First-principles data

Within r²SCAN, an In atom (bonded to 6 O; 3.99 Å from the defect) at an O vacancy holding two H (charge 0; as two H on metals; the missing O was bonded to 1 In and 2 Ga; nearest metals Ga at 1.6 Å, In at 2.2 Å, Ga at 2.5 Å, Zn at 2.9 Å and Ga at 3.6 Å) in amorphous InGaZnO4 with a low mass density of 5.53 g cm⁻³ (remark: such values missed their lab check, which had only other elements; a learned potential made the glass) is found to have a quadrupole coupling C_Q of ¹¹⁵In of 215 MHz and a field-gradient asymmetry η of 0.34.